Calculated properties

- TiNbSi4 (001) surface (space group C2/m), film thickness 14.3 Å: HSEsol WF 4.4 eV
- CaBi2RuO6 (space group R3), Cd replacing Bi (site 1 of 2), 1/6 substitution: DFT-PBEsol substitution energy E_sub -0.1 eV
- VPd2Ag (110) surface (space group P4/mmm), film thickness 3.9 Å: hybrid DFT (HSE06) calculated electronic band gap 0.0 eV
- BaBiS2F (100) surface (space group P4/nmm), film thickness 10.5 Å: HISS+SOC calculated electronic band gap 0.2 eV
- YO (10-10) surface (space group R-3m), film thickness 10.3 Å: DFT (LDA) WF 3.1 eV
- Nb2Ru6B (space group Fm-3m), (111) surface, 9.1 Å film: BEEF-vdW WF 5.1 eV
- CaPd2In7 (100) surface (space group I4/mmm), film thickness 6.9 Å: hybrid DFT (HSE06) WF 3.9 eV
- Co7Ge2Si2 (space group P3m1), neutral Co vacancy (site 2 of 7), 33-site supercell: DFT (r2SCAN) D(E) averaged from about 0.4 eV below to about 0.4 eV above E_F 0.702 states/eV per atom, spin polarisation near the Fermi level -45.61 %, net spin magnetization integrated over the cell 21.75 Bohr magnetons, largest local spin magnetic moment μ_spin 1.708 Bohr magnetons
- CrPdAs (space group Pnma), (010) surface, 5.7 Å film: DFT (r2SCAN) magnetization M 1.2 μB per atom
- Ba4PdP2 (space group I-42d), Co replacing Pd, 1/4 substitution: DFT-PBEsol (remark: doubtful) net spin magnetization integrated over the cell 1.081 Bohr magnetons
- La2W2O9 (space group P-1): optPBE-vdW calculated max. energy gap near E_F 3.232 eV, calculated energy gap between occupied and unoccupied states 3.232 eV
- La2Hf3O9 (space group I23), vanadium replacing Hf, 1/6 substitution: DFT-PBEsol substitution energy E_sub 3.0 eV